Relaxed structures from a DFT study of these cases:
- a regular Si-Si bond with added N near the interface of SiO2 on Si0.75Ge0.25(001) strained to Si
- a regular Si-Si bond near the interface of SiO2 on Si0.75Ge0.25(001) strained to Si

They can include metastable forms and reference structures, such as a clean host or a free molecule. Learned potentials proposed many of the starting structures, and made any amorphous part.

A periodic cell (Ge20H6NO69Si113, charge +1), relaxed in r2SCAN:
209
Lattice="10.8886 0 0 0 10.8886 0 0.5327 0.1803 30.2467" pbc="T T T"
O 2.817 8.214 0.134
O 8.334 2.722 0.236
Si 4.418 4.117 0.638
Si 1.657 7.122 0.575
Si 3.939 9.335 0.6
Si 1.282 1.309 0.703
Si 7.455 7.391 0.73
Si 9.147 9.111 0.721
Si 7.261 1.58 0.758
Si 9.443 3.798 0.819
Si 2.813 5.426 1.815
Si 2.831 0.055 1.941
Si 8.317 5.538 1.941
Si 0.098 8.217 1.946
Si 5.583 8.216 1.908
Si 5.694 2.777 2.05
Si 8.303 10.857 2.073
Si 0.051 2.636 2.164
Si 4.206 6.786 3.223
Si 4.218 1.41 3.297
Si 1.506 4.092 3.293
Si 9.701 6.814 3.342
Si 1.474 9.569 3.312
Si 7.007 4.165 3.379
Si 6.853 9.56 3.372
Si 9.621 1.288 3.491
Si 2.87 8.18 4.614
Si 2.877 2.769 4.671
Si 8.314 2.761 4.749
Ge 0.136 5.42 4.727
Ge 5.53 5.457 4.71
Si 8.295 8.192 4.666
Ge 0.127 10.828 4.81
Ge 5.506 10.913 4.752
Ge 1.524 1.404 6.108
Ge 6.927 1.411 6.133
Si 4.187 4.084 6.114
Si 9.665 4.063 6.142
Ge 1.532 6.843 6.086
Ge 6.945 6.847 6.103
Si 4.153 9.504 6.099
Si 9.605 9.476 6.142
Si 11.017 2.725 7.512
Si 5.539 2.756 7.5
Si 2.858 5.447 7.49
Si 8.3 5.431 7.474
Si 5.542 8.197 7.48
Si 10.993 8.153 7.483
Si 2.84 10.877 7.484
Si 8.285 10.877 7.492
Si 4.176 1.383 8.825
Si 9.638 1.352 8.847
Si 1.507 4.073 8.849
Si 6.94 4.082 8.84
Si 4.198 6.828 8.846
Si 9.645 6.789 8.836
Si 1.464 9.517 8.827
Si 6.91 9.534 8.849
Si 2.868 2.738 10.222
Si 8.296 2.725 10.2
Ge 5.553 5.428 10.225
Ge 10.993 5.4 10.228
Si 2.84 8.2 10.195
Si 8.282 8.152 10.173
Ge 5.514 10.91 10.218
Ge 10.983 10.851 10.243
Ge 1.513 1.371 11.624
Ge 6.896 1.422 11.629
Si 9.639 4.02 11.618
Si 4.209 4.064 11.64
Ge 1.524 6.796 11.605
Ge 6.949 6.812 11.634
Si 9.587 9.458 11.594
Si 4.134 9.565 11.604
Si 10.961 8.106 12.946
Si 5.503 8.216 12.911
Si 8.22 10.832 12.917
Si 11.014 2.707 12.998
Si 2.903 5.429 13.013
Si 8.287 5.35 12.99
Si 5.548 2.788 13.093
Si 2.848 10.91 13.064
Si 9.585 1.291 14.224
Si 1.528 4.068 14.338
Si 9.676 6.649 14.317
Si 4.239 6.89 14.334
Si 1.417 9.471 14.282
Si 6.801 9.541 14.305
Si 4.21 1.417 14.463
Si 6.96 4.116 14.497
Si 8.38 8.225 15.42
Si 10.658 10.549 15.502
Si 8.32 2.584 15.706
Si 2.753 8.147 15.657
Si 2.987 2.93 15.811
Ge 11.035 5.347 15.797
Ge 5.768 5.789 15.839
Ge 5.536 10.889 15.869
N 9.52 9.366 16.117
O 0.338 0.337 16.869
Si 10.031 3.527 16.963
O 2.185 2.186 17.057
Si 4.102 4.642 17.092
Si 1.686 6.617 17.08
Si 3.912 9.58 17.056
Si 7.171 1.161 17.197
Si 0.659 1.809 17.48
O 2.88 5.612 17.613
Ge 7.094 7.399 17.553
Si 8.792 9.459 17.639
H 2.983 10.508 17.756
O 8.125 10.895 17.928
H 9.58 3.931 18.308
O 6.623 2.105 18.399
O 4.845 4.048 18.403
O 0.966 7.342 18.357
Si 5.293 8.605 18.631
O 9.69 8.9 18.843
O 0.528 1.568 19.053
Si 6.176 3.481 19.122
O 7.401 4.558 19.1
O 9.631 6.28 19.265
Si 10.586 7.598 19.321
Si 8.013 6.039 19.417
O 5.811 9.918 19.469
O 4.761 7.518 19.741
Si 10.944 1.236 20.544
O 5.757 3.164 20.628
O 9.327 1.069 20.719
O 11.11 8.027 20.781
O 7.76 6.356 20.99
Si 5.599 10.398 21.013
O 0.712 10.694 20.974
O 4.667 0.81 21.127
O 3.188 2.92 21.313
O 0.547 2.491 21.399
Si 4.538 7.633 21.362
Si 4.679 2.373 21.542
O 7.05 10.761 21.589
O 3.025 7.176 21.689
Si 10.971 9.379 21.687
O 1.546 4.893 21.827
O 4.859 9.171 21.777
Si 8.599 0.166 21.868
O 9.386 9.638 21.933
Si 1.781 3.284 22.051
O 5.526 6.666 22.178
Si 7.026 6.134 22.431
Si 2.354 6.039 22.634
O 7.029 4.572 22.869
O 5.217 2.592 23.05
O 0.838 9.157 23.085
O 8.737 0.94 23.266
O 3.546 5.252 23.395
O 1.754 2.787 23.576
O 7.691 7.01 23.613
O 1.435 6.71 23.767
Si 6.255 3.539 23.864
H 2.235 3.264 24.26
Si 0.694 8.054 24.26
O 10.041 7.696 24.474
Si 8.132 1.219 24.732
O 7.263 2.583 24.678
O 5.431 4.424 24.941
Si 3.997 5.157 24.937
Si 8.591 7.228 24.946
O 7.219 10.828 25.166
O 2.84 4.242 25.618
O 4.092 6.625 25.579
O 1.319 8.615 25.617
O 9.387 1.451 25.721
O 8.691 5.815 25.743
O 8.003 8.395 25.912
O 5.48 8.862 25.971
H 2.831 10.603 26.056
Si 6.926 9.581 26.168
O 0.786 2.745 26.418
Si 4.582 7.705 26.683
Si 2.166 9.466 26.7
Si 10.184 2.26 26.866
Si 2.071 3.598 26.889
O 9.349 3.614 27.202
Si 8.969 5.192 27.214
O 3.287 8.444 27.314
O 3.13 2.62 27.61
O 5.287 4.185 27.668
O 6.974 10.204 27.668
O 5.434 6.868 27.789
O 1.155 10.02 27.836
O 1.674 4.822 27.853
O 10.198 6.038 27.882
O 5.408 1.474 27.951
O 10.359 1.215 28.098
O 7.619 5.367 28.079
Si 4.592 2.834 28.259
Si 6.037 5.468 28.347
Si 6.173 0.257 28.712
Si 0.583 5.569 28.775
Si 11.027 10.804 28.813
O 9.918 9.762 29.39
O 1.355 6.792 29.496
H 7.71 7.34 29.541
O 5.104 10.222 29.508
O 7.225 0.955 29.71
O 10.911 4.497 29.838
H 2.338 2.417 29.944
O 4.45 3.112 29.851
O 5.779 5.381 29.952
O 0.908 0.383 30.152

A periodic cell (Ge20H6NO69Si113, charge -1), relaxed in r2SCAN:
209
Lattice="10.8886 0 0 0 10.8886 0 0.5327 0.1803 30.2467" pbc="T T T"
O 2.828 8.228 0.123
O 8.343 2.734 0.229
Si 1.673 7.138 0.593
Si 3.949 9.344 0.62
Si 1.306 1.326 0.723
Si 4.429 4.126 0.657
Si 9.161 9.122 0.744
Si 7.276 1.593 0.776
Si 9.447 3.806 0.837
Si 7.47 7.407 0.756
Si 2.824 5.437 1.828
Si 5.59 8.229 1.927
Si 2.845 0.063 1.959
Si 8.329 5.547 1.96
Si 0.11 8.228 1.964
Si 5.706 2.787 2.066
Si 8.315 10.868 2.089
Si 0.057 2.643 2.172
Si 4.212 6.802 3.24
Si 4.228 1.422 3.315
Si 1.516 4.099 3.302
Si 1.487 9.58 3.332
Si 7.017 4.177 3.397
Si 9.711 6.828 3.36
Si 6.865 9.571 3.389
Si 9.626 1.306 3.51
Si 2.878 8.189 4.629
Si 2.883 2.78 4.678
Ge 0.14 5.423 4.74
Ge 5.534 5.468 4.726
Si 8.304 8.203 4.673
Ge 5.513 0.03 4.77
Si 8.318 2.775 4.764
Ge 0.134 10.843 4.826
Ge 1.535 1.422 6.132
Si 4.187 4.091 6.128
Ge 1.538 6.85 6.106
Ge 6.956 6.864 6.123
Si 4.157 9.509 6.119
Ge 6.934 1.424 6.155
Si 9.666 4.071 6.163
Si 9.609 9.487 6.154
Si 11.01 2.738 7.529
Si 5.53 2.764 7.514
Si 2.86 5.443 7.507
Si 8.299 5.434 7.492
Si 5.539 8.202 7.502
Si 10.986 8.162 7.492
Si 2.845 10.873 7.498
Si 8.291 10.879 7.507
Si 4.174 1.383 8.837
Si 9.638 6.805 8.848
Si 1.471 9.514 8.833
Si 9.635 1.368 8.859
Si 1.501 4.08 8.867
Si 6.937 4.084 8.851
Si 4.19 6.832 8.861
Si 6.919 9.537 8.864
Si 2.86 2.735 10.223
Si 8.285 2.727 10.198
Ge 5.538 5.423 10.233
Ge 10.978 5.41 10.231
Si 2.826 8.193 10.197
Si 8.284 8.161 10.185
Ge 10.971 10.839 10.238
Ge 5.509 10.901 10.22
Ge 1.508 1.361 11.626
Ge 6.892 1.42 11.639
Si 9.615 4.033 11.614
Si 4.189 4.053 11.646
Ge 1.507 6.805 11.634
Ge 6.939 6.822 11.643
Si 9.589 9.46 11.616
Si 4.123 9.553 11.601
Si 5.482 8.213 12.923
Si 8.209 10.808 12.919
Si 10.993 2.725 12.96
Si 2.887 5.406 13.011
Si 8.271 5.358 12.995
Si 10.927 8.12 12.982
Si 5.516 2.776 13.08
Si 2.864 10.891 13.054
Si 9.564 1.328 14.183
Si 1.511 4.043 14.322
Si 4.223 6.853 14.324
Si 1.469 9.45 14.289
Si 6.82 9.501 14.322
Si 9.598 6.701 14.35
Si 4.212 1.396 14.459
Si 6.906 4.116 14.458
Si 10.56 10.451 15.281
Si 8.278 8.178 15.579
Si 8.28 2.611 15.652
Ge 11.006 5.346 15.748
Si 2.775 8.114 15.669
Si 2.886 2.812 15.779
Ge 5.655 5.676 15.833
Ge 5.552 10.865 15.867
N 9.46 9.354 16.101
O 1.96 1.857 16.818
Si 9.963 3.56 16.939
O 10.799 0.202 17.013
Si 3.999 4.514 17.064
Si 1.667 6.577 17.053
Si 3.918 9.566 17.069
Si 7.19 1.193 17.172
Ge 6.962 7.235 17.412
Si 0.484 1.769 17.451
O 2.812 5.529 17.611
Si 9.499 10.102 17.596
H 2.971 10.474 17.777
O 8.272 0.184 17.95
H 9.546 3.94 18.305
O 0.973 7.335 18.339
O 6.603 2.112 18.385
O 4.802 4.023 18.402
Si 5.333 8.556 18.578
O 9.885 9.117 18.802
O 0.497 1.513 19.035
Si 6.16 3.491 19.092
O 7.399 4.55 19.109
O 9.547 6.455 19.196
Si 7.943 6.084 19.342
Si 10.594 7.695 19.26
O 5.907 9.851 19.445
O 4.776 7.505 19.736
Si 10.948 1.242 20.551
O 5.758 3.183 20.614
O 9.336 1.078 20.738
O 11.113 8.044 20.757
O 7.729 6.363 20.949
O 4.7 0.802 21.042
Si 5.633 10.381 20.953
O 0.723 10.716 21.01
O 3.198 2.888 21.321
Si 4.552 7.645 21.34
O 0.561 2.522 21.357
Si 4.703 2.353 21.503
O 7.054 10.773 21.597
O 3.037 7.199 21.695
O 4.869 9.187 21.749
Si 10.976 9.377 21.678
O 1.578 4.903 21.797
Si 8.602 0.161 21.871
O 9.39 9.635 21.927
Si 1.796 3.296 22.032
O 5.524 6.689 22.198
Si 7.026 6.138 22.396
Si 2.37 6.05 22.618
O 7.017 4.576 22.851
O 5.242 2.552 23.02
O 0.839 9.147 23.078
O 8.757 0.921 23.278
O 3.55 5.251 23.387
O 1.724 2.815 23.562
O 7.716 6.993 23.588
Si 6.256 3.525 23.834
O 1.435 6.7 23.754
H 2.192 3.292 24.256
Si 0.7 8.046 24.252
O 10.049 7.695 24.48
Si 8.143 1.221 24.734
O 7.279 2.586 24.655
O 5.419 4.386 24.922
Si 4.002 5.151 24.928
Si 8.592 7.224 24.933
O 7.224 10.838 25.177
O 2.83 4.26 25.614
O 4.124 6.618 25.57
O 1.337 8.608 25.602
O 9.397 1.464 25.722
O 8.696 5.818 25.743
O 7.999 8.396 25.89
O 5.482 8.869 25.978
H 2.849 10.587 26.057
Si 6.931 9.586 26.177
O 0.801 2.751 26.424
Si 4.596 7.698 26.684
Si 2.173 9.455 26.7
Si 10.197 2.266 26.873
Si 2.084 3.608 26.899
O 9.363 3.623 27.197
Si 8.988 5.203 27.218
O 3.29 8.424 27.306
O 3.159 2.632 27.597
O 5.317 4.188 27.664
O 6.984 10.207 27.674
O 5.452 6.867 27.785
O 1.154 10.017 27.818
O 1.688 4.824 27.868
O 10.226 6.047 27.864
O 5.424 1.476 27.953
O 10.373 1.215 28.094
O 7.64 5.379 28.082
Si 4.616 2.842 28.265
Si 6.058 5.471 28.359
Si 6.188 0.262 28.73
Si 0.596 5.58 28.791
Si 11.047 10.808 28.822
O 9.941 9.776 29.403
O 1.371 6.802 29.502
O 5.115 10.227 29.515
H 7.718 7.356 29.566
O 7.241 0.97 29.712
O 4.469 3.127 29.848
O 10.899 4.509 29.834
H 2.358 2.447 29.971
O 5.793 5.385 29.955
O 0.961 0.401 30.126

A periodic cell (Ge20H6NO69Si113, net moment 1 μB), relaxed in r2SCAN:
209
Lattice="10.8886 0 0 0 10.8886 0 0.5327 0.1803 30.2467" pbc="T T T"
O 2.819 8.218 0.131
O 8.335 2.725 0.235
Si 4.419 4.118 0.646
Si 1.662 7.127 0.584
Si 3.942 9.337 0.61
Si 1.29 1.313 0.713
Si 7.458 7.396 0.743
Si 9.151 9.115 0.733
Si 7.265 1.583 0.766
Si 9.442 3.801 0.826
Si 2.816 5.43 1.824
Si 5.584 8.22 1.92
Si 2.836 0.057 1.951
Si 8.32 5.541 1.951
Si 0.102 8.22 1.956
Si 5.696 2.779 2.058
Si 8.306 10.862 2.083
Si 0.053 2.64 2.168
Si 4.207 6.792 3.233
Si 4.221 1.413 3.309
Si 1.507 4.095 3.301
Si 1.478 9.573 3.324
Si 7.007 4.169 3.388
Si 9.703 6.819 3.353
Si 6.856 9.565 3.383
Si 9.623 1.296 3.5
Si 2.872 8.184 4.626
Si 2.877 2.773 4.678
Ge 0.137 5.423 4.738
Ge 5.531 5.462 4.72
Si 8.296 8.197 4.675
Ge 5.509 0.027 4.766
Si 8.315 2.768 4.759
Ge 0.13 10.837 4.819
Ge 1.527 1.413 6.124
Ge 6.93 1.418 6.148
Si 4.185 4.087 6.123
Ge 1.533 6.847 6.1
Ge 6.947 6.855 6.116
Si 4.155 9.506 6.113
Si 9.663 4.068 6.156
Si 9.607 9.484 6.15
Si 11.013 2.734 7.526
Si 5.535 2.761 7.511
Si 2.859 5.447 7.502
Si 8.297 5.436 7.488
Si 5.541 8.199 7.497
Si 10.99 8.161 7.492
Si 2.842 10.876 7.496
Si 8.289 10.881 7.505
Si 4.176 1.383 8.834
Si 6.937 4.085 8.85
Si 9.64 6.801 8.845
Si 1.468 9.516 8.837
Si 9.637 1.363 8.861
Si 1.502 4.08 8.863
Si 4.193 6.83 8.86
Si 6.917 9.536 8.861
Si 2.867 2.739 10.223
Si 8.289 2.73 10.204
Ge 5.547 5.43 10.235
Ge 10.984 5.413 10.232
Si 2.831 8.195 10.203
Si 8.287 8.162 10.187
Ge 10.979 10.847 10.247
Ge 5.513 10.905 10.221
Ge 1.516 1.366 11.627
Ge 6.892 1.42 11.636
Si 9.621 4.039 11.617
Si 4.197 4.061 11.645
Ge 1.509 6.805 11.631
Ge 6.944 6.823 11.643
Si 9.594 9.465 11.616
Si 4.134 9.554 11.605
Si 5.497 8.217 12.929
Si 8.211 10.819 12.923
Si 11.008 2.73 12.965
Si 2.894 5.421 13.012
Si 8.279 5.368 13.001
Si 10.938 8.117 12.984
Si 5.532 2.781 13.081
Si 2.872 10.903 13.058
Si 9.573 1.337 14.184
Si 1.52 4.055 14.328
Si 4.234 6.861 14.331
Si 1.477 9.455 14.29
Si 6.829 9.508 14.33
Si 9.609 6.703 14.361
Si 4.226 1.401 14.464
Si 6.915 4.124 14.466
Si 10.582 10.474 15.298
Si 8.291 8.187 15.592
Si 8.292 2.62 15.66
Si 2.786 8.124 15.675
Si 2.901 2.822 15.788
Ge 11.021 5.357 15.761
Ge 5.671 5.69 15.844
Ge 5.566 10.874 15.874
N 9.475 9.371 16.095
O 1.971 1.872 16.821
Si 9.975 3.571 16.947
O 10.816 0.214 17.009
Si 4.014 4.526 17.077
Si 1.68 6.589 17.066
Si 3.93 9.577 17.072
Si 7.201 1.202 17.179
Ge 6.972 7.241 17.423
Si 0.5 1.781 17.465
O 2.823 5.538 17.615
Si 9.514 10.11 17.598
H 2.981 10.492 17.766
O 8.287 0.193 17.946
H 9.556 3.951 18.312
O 0.984 7.347 18.344
O 6.611 2.12 18.384
O 4.815 4.032 18.409
Si 5.338 8.565 18.587
O 9.891 9.118 18.796
O 0.501 1.505 19.039
Si 6.171 3.496 19.103
O 7.411 4.554 19.105
O 9.557 6.46 19.193
Si 10.603 7.701 19.269
Si 7.957 6.084 19.355
O 5.914 9.86 19.444
O 4.773 7.512 19.73
Si 10.95 1.246 20.562
O 5.768 3.184 20.62
O 9.338 1.081 20.74
O 11.118 8.053 20.762
O 4.701 0.807 21.036
O 7.74 6.361 20.956
Si 5.635 10.388 20.956
O 0.727 10.721 21.021
O 0.564 2.535 21.349
O 3.202 2.898 21.312
Si 4.551 7.648 21.339
Si 4.703 2.357 21.506
O 7.056 10.778 21.598
O 3.036 7.204 21.692
O 4.871 9.19 21.744
Si 10.978 9.383 21.69
O 1.58 4.911 21.794
Si 8.604 0.165 21.876
O 9.391 9.638 21.928
Si 1.801 3.304 22.029
O 5.526 6.686 22.183
Si 7.024 6.135 22.4
Si 2.373 6.055 22.619
O 7.014 4.574 22.853
O 5.238 2.552 23.023
O 0.838 9.149 23.09
O 8.759 0.924 23.281
O 3.554 5.254 23.384
O 1.728 2.812 23.554
O 7.704 6.994 23.593
Si 6.253 3.524 23.838
O 1.442 6.703 23.759
H 2.197 3.284 24.251
Si 0.696 8.041 24.259
O 10.044 7.681 24.471
Si 8.137 1.218 24.736
O 7.275 2.585 24.659
O 5.417 4.385 24.926
Si 3.999 5.148 24.926
Si 8.588 7.22 24.933
O 7.216 10.834 25.172
O 2.826 4.252 25.607
O 4.114 6.612 25.574
O 1.316 8.602 25.619
O 9.386 1.454 25.731
O 8.685 5.813 25.744
O 8 8.395 25.891
O 5.479 8.862 25.975
H 2.835 10.584 26.055
Si 6.926 9.581 26.169
O 0.791 2.745 26.42
Si 4.588 7.695 26.682
Si 2.165 9.451 26.703
Si 10.189 2.261 26.874
Si 2.075 3.602 26.889
O 9.356 3.617 27.203
Si 8.976 5.197 27.216
O 3.286 8.424 27.309
O 3.145 2.627 27.595
O 5.305 4.184 27.666
O 6.977 10.201 27.669
O 5.443 6.865 27.789
O 1.156 10.014 27.833
O 1.68 4.821 27.858
O 10.211 6.043 27.87
O 5.413 1.472 27.953
O 10.37 1.214 28.101
O 7.63 5.371 28.086
Si 4.603 2.836 28.259
Si 6.047 5.467 28.354
Si 6.179 0.255 28.719
Si 0.587 5.572 28.781
Si 11.035 10.802 28.821
O 9.925 9.765 29.397
O 1.36 6.793 29.499
O 5.108 10.22 29.512
H 7.712 7.349 29.553
O 7.232 0.958 29.709
O 4.453 3.119 29.847
O 10.9 4.5 29.833
H 2.343 2.421 29.951
O 5.784 5.38 29.955
O 0.929 0.384 30.147

A periodic cell (Ge20H6NO69Si113, charge +1), relaxed in r2SCAN:
209
Lattice="10.8886 0 0 0 10.8886 0 0.5327 0.1803 30.2467" pbc="T T T"
O 2.815 8.211 0.129
O 8.332 2.719 0.231
Si 4.415 4.111 0.634
Si 1.656 7.119 0.57
Si 3.939 9.332 0.596
Si 1.284 1.305 0.702
Si 7.453 7.388 0.727
Si 9.146 9.108 0.719
Si 7.261 1.576 0.753
Si 9.441 3.796 0.813
Si 2.81 5.423 1.811
Si 2.832 0.052 1.939
Si 8.315 5.535 1.937
Si 0.097 8.213 1.943
Si 5.581 8.213 1.906
Si 5.692 2.771 2.046
Si 8.302 10.854 2.07
Si 0.05 2.635 2.158
Si 4.203 6.783 3.219
Si 4.217 1.406 3.297
Si 1.502 4.09 3.29
Si 9.698 6.811 3.34
Si 1.473 9.566 3.309
Si 7.004 4.162 3.374
Si 6.851 9.558 3.369
Si 9.619 1.287 3.487
Si 2.868 8.177 4.612
Si 2.874 2.766 4.668
Si 8.312 2.76 4.745
Ge 0.133 5.418 4.725
Ge 5.526 5.453 4.705
Si 8.291 8.189 4.664
Ge 0.125 10.828 4.806
Ge 5.505 10.909 4.752
Ge 1.52 1.404 6.107
Ge 6.926 1.41 6.131
Si 4.183 4.081 6.11
Si 9.659 4.062 6.141
Ge 1.528 6.841 6.084
Ge 6.939 6.845 6.098
Si 4.15 9.5 6.098
Si 9.603 9.477 6.138
Si 11.012 2.726 7.512
Si 5.535 2.753 7.496
Si 2.854 5.445 7.487
Si 8.292 5.431 7.471
Si 5.538 8.191 7.48
Si 10.989 8.153 7.479
Si 2.836 10.873 7.482
Si 8.284 10.877 7.491
Si 4.175 1.377 8.82
Si 9.635 1.353 8.85
Si 1.499 4.076 8.849
Si 6.933 4.081 8.837
Si 4.192 6.824 8.847
Si 9.636 6.793 8.831
Si 1.461 9.513 8.827
Si 6.911 9.529 8.845
Si 2.867 2.736 10.213
Si 8.289 2.727 10.2
Ge 5.548 5.427 10.226
Ge 10.982 5.41 10.224
Si 2.831 8.193 10.199
Si 8.28 8.153 10.178
Ge 10.979 10.845 10.243
Ge 5.513 10.899 10.212
Ge 1.517 1.364 11.616
Ge 6.889 1.413 11.621
Si 9.62 4.04 11.613
Si 4.197 4.061 11.636
Ge 1.503 6.803 11.616
Ge 6.941 6.816 11.634
Si 4.141 9.547 11.603
Si 9.587 9.46 11.604
Si 5.504 8.209 12.931
Si 8.199 10.82 12.922
Si 11.019 2.727 12.962
Si 2.889 5.431 13.008
Si 8.276 5.37 13.002
Si 10.937 8.102 12.98
Si 5.541 2.775 13.075
Si 2.87 10.909 13.053
Si 9.575 1.336 14.179
Si 1.52 4.061 14.328
Si 4.237 6.859 14.334
Si 1.478 9.451 14.283
Si 6.827 9.505 14.336
Si 9.611 6.694 14.369
Si 4.233 1.397 14.463
Si 6.917 4.122 14.468
Si 10.611 10.499 15.332
Si 8.298 8.188 15.602
Si 8.293 2.614 15.67
Si 2.784 8.122 15.682
Si 2.907 2.823 15.791
Ge 11.024 5.356 15.773
Ge 5.68 5.693 15.854
Ge 5.566 10.87 15.881
N 9.489 9.384 16.079
O 1.969 1.873 16.812
O 10.823 0.221 17.015
Si 9.976 3.571 16.958
Si 4.022 4.526 17.091
Si 1.683 6.588 17.077
Si 3.929 9.576 17.077
Si 7.198 1.197 17.188
Ge 6.977 7.242 17.436
Si 0.51 1.79 17.486
O 2.825 5.535 17.617
Si 9.515 10.104 17.599
H 2.975 10.498 17.754
O 8.289 0.186 17.941
H 9.552 3.954 18.319
O 0.986 7.346 18.347
O 6.612 2.118 18.384
O 4.82 4.027 18.415
Si 5.336 8.568 18.599
O 9.885 9.101 18.782
O 0.514 1.499 19.049
Si 6.175 3.492 19.116
O 7.413 4.551 19.098
O 9.563 6.45 19.189
Si 10.604 7.693 19.279
Si 7.964 6.075 19.368
O 5.909 9.867 19.441
O 4.772 7.508 19.728
Si 10.957 1.242 20.577
O 5.775 3.176 20.628
O 9.344 1.075 20.736
O 11.118 8.054 20.764
O 4.7 0.806 21.04
O 7.746 6.355 20.96
Si 5.635 10.389 20.963
O 0.733 10.715 21.028
O 3.207 2.901 21.302
Si 4.55 7.642 21.343
O 0.568 2.536 21.352
Si 4.702 2.354 21.515
O 7.06 10.777 21.59
O 3.036 7.199 21.69
O 4.875 9.184 21.741
Si 10.981 9.38 21.703
O 1.582 4.908 21.798
Si 8.607 0.162 21.877
O 9.393 9.635 21.927
Si 1.809 3.303 22.032
O 5.529 6.678 22.174
Si 7.025 6.128 22.407
Si 2.376 6.05 22.624
O 7.017 4.567 22.852
O 5.236 2.551 23.029
O 0.838 9.143 23.1
O 8.762 0.925 23.278
O 3.561 5.25 23.382
O 1.748 2.798 23.552
O 7.702 6.994 23.594
Si 6.256 3.521 23.844
O 1.449 6.699 23.764
H 2.216 3.267 24.253
Si 0.696 8.032 24.268
O 10.046 7.665 24.469
Si 8.137 1.212 24.735
O 7.277 2.579 24.661
O 5.424 4.388 24.929
Si 4.002 5.144 24.928
Si 8.588 7.213 24.935
O 7.216 10.825 25.162
O 2.831 4.24 25.603
O 4.107 6.608 25.576
O 1.309 8.591 25.631
O 9.385 1.441 25.733
O 8.676 5.804 25.742
O 8.005 8.39 25.891
O 5.481 8.853 25.964
H 2.826 10.582 26.045
Si 6.927 9.574 26.16
O 0.788 2.74 26.41
Si 4.589 7.693 26.678
Si 2.166 9.449 26.702
Si 10.189 2.255 26.869
Si 2.072 3.595 26.881
O 9.354 3.609 27.203
Si 8.969 5.187 27.213
O 3.292 8.429 27.31
O 3.136 2.619 27.597
O 5.293 4.181 27.663
O 6.974 10.196 27.661
O 1.675 4.817 27.846
O 5.444 6.863 27.787
O 1.164 10.011 27.84
O 5.41 1.469 27.946
O 10.201 6.036 27.869
O 10.373 1.213 28.102
O 7.625 5.358 28.087
Si 4.596 2.83 28.252
Si 6.042 5.463 28.347
Si 6.175 0.25 28.706
Si 0.583 5.566 28.768
Si 11.034 10.797 28.815
O 9.92 9.758 29.387
O 1.355 6.788 29.49
H 7.708 7.339 29.538
O 5.105 10.217 29.503
O 7.227 0.949 29.702
O 4.449 3.108 29.843
O 10.906 4.495 29.829
H 2.336 2.409 29.936
O 5.777 5.376 29.951
O 0.913 0.372 30.156
